Within TASK, cubic Ge5S6 [#216] is found to have a calculated excess of the least direct gap over the band gap in TASK of 0.00 eV.
Within phonons at Γ and the response to a field (r2SCAN), LaP [P63/mmc] is found to have a static permittivity, as AMSET was given it of 50.5 and a polar phonon's effective energy of 34 meV.
Within r2SCAN, a (001) slab of orthorhombic WPt [#51] is found to have a surface energy of 2.43 J/m2.
Within r2SCAN, Cu4SiS5 [I-4] is found to have a contrast of the reflectance between polarisations at 633 nm of 1 points, a mean ε2 of the transitions between bands from 800 to 2500 nm of 9.0, a mean absorption of a small sphere in water from 700 to 1350 nm of 27.1 μm² per μm³ and a mean absorption of a small sphere in water from 400 to 700 nm of 4.9 μm² per μm³.
LiCuMn7Te12 [P-3m1] was studied in r2SCAN, where its density equals 5.79 g/cm³, its energy above competing phases equals 33 meV/atom, its cohesive energy equals 3.10 eV/atom and its states at Fermi level equals 0.36 per eV per atom.
Within r2SCAN, a (211) slab of half-Heusler LiAlSi (remark: may be polar) is found to have a surface energy of 1.19 J/m2.
Zr3C2Cl2 [P3m1] was studied in r2SCAN, for the best-conducting or the mean polarisation (remark: above a zero of ε1 at 0.36 eV that is too damped to count), where its energy of the lowest plasmon for the best-conducting or the mean polarisation equals 11.91 eV.
Within r2SCAN+rVV10, monoclinic zinc iodate [#14] is found to have a shear modulus of 20 GPa and a Young's modulus of 51 GPa.